Simulation summary

* clean wz-ZnO(10-10) surface, surface Zn atom (bonded to 3 O, and to N of the adsorbate; 0.1 Å above the adsorbate-free surface's top heavy atom) beside the adsorbed product of the step SiMe3(NMe2) → SiMe3* + NMe2*, adsorbed at an areal density of 0.75/nm²: r2SCAN on r2SCAN+rVV10 geometries (remark: the product may have lower forms) Bader charge of Zn (ground state) 1.24 e, Bader charge of Zn (with the core hole, counting its charge) 1.79 e
* CHCHCCH adsorbed on Ru(10-15): rev-vdW-DF2 (remark: this method missed its lab check) formation energy (against CH4(g) and H2(g)) 3.16 eV
* a-InZnO (In:Zn = 2:1), In atom (bonded to 4 O; to 5 O without the defect; 2.74 Å from the defect) at an O vacancy (charge +2; the missing O was bonded to 3 In and 1 Zn; nearest metals In at 2.1 Å, In at 2.2 Å, Zn at 2.3 Å, In at 2.7 Å and Zn at 3.2 Å): DFT-r2SCAN (remark: not checked against measurements; a learned potential made the glass; includes a lasting rearrangement of the glass; without the cell's charged background, about 0.2 eV higher per unit of positive charge; with the core hole its sign may differ) initial-state In 1s binding-energy shift (relative to its element's mean in the defect-free film) 0.47 eV, initial-state In 1s binding-energy shift (relative to the same atom without the defect) 0.52 eV
* Ge dangling bond (backed by three Si) with added H near the interface of SiO2 on relaxed Si0.75Ge0.25(001), located in Si0.75Ge0.25, interface 2 at a distance of 0.6 Å: DFT-HSE06 (remark: one site in one model; a lower structure may be missing; this method missed its lab check) binding energy (positive if bound) relative to a free H atom (charge 0 before and after) 3.28 eV, binding energy (positive if bound) relative to a free H atom (Fermi level at the VBM of Si0.75Ge0.25) 3.28 eV, binding energy (positive if bound) relative to a free H atom (Fermi level at mid-gap of Si0.75Ge0.25) 3.10 eV, binding energy (positive if bound) relative to a free H atom (Fermi level at the CBM of Si0.75Ge0.25) 2.59 eV
* phosphosilicate glass (P/Si molar ratio 0.125, simulated as Si32P4O74), reaction P-O + HCl → P-Cl + H-O of one molecule with one P-O bond, at a single typical bond 1.57 Å long, where the attacked phosphorus has 4 P–O bonds and the leaving oxygen has 1 O–P and 1 O–Si bonds 134° apart: r2SCAN+rVV10 (remark: the glass is a bond-switching model) zero-point correction to the energy of the molecule beside the bond before it reacts (relative to the free gas and the empty glass) 0.05 eV, zero-point correction to the reaction energy (from the free gas and the empty glass) 0.13 eV
* non-crystalline In–Ga–Zn oxide with [In]:[Ga]:[Zn] = 2:1:1, In atom (bonded to 5 O at 2.06 to 2.19 Å), pristine, quenched model 2: DFT-r2SCAN (remark: such values missed their lab check, which had only other elements; a learned potential made the glass) quadrupole coupling C_Q of ¹¹⁵In -187 MHz, field-gradient asymmetry η 0.73
* monoclinic Ga2O3, cobalt on the gallium site (CoGa), charge +1, spin 1/2, on the Ga site with 6 O at a mean 2.00 Å, about Cs symmetry, nucleus: Co with 6 O at 1.84 to 1.95 Å, part of the defect and with the most spin: DFT-HSE06 (remark: transition-metal guests' couplings missed their lab check; the orbital term is left out, and may be large) isotropic ⁵⁹Co hyperfine coupling a -106 MHz, axial ⁵⁹Co hyperfine coupling b (A∥ = a + 2b) -136 MHz
* gas-phase reaction Pt(MeCp)(CH3)3 → Pt(CH3)2 + cyclo[C(CH3)CH(CH3)CHCHCH]: transition-state theory on ωB97M-V//PBE0-D3(BJ) with Lindemann falloff (remark: this method missed its lab check on main-group rates) log10 of the rate constant in s⁻¹ (300 °C, in 100 Pa of N2) -5.0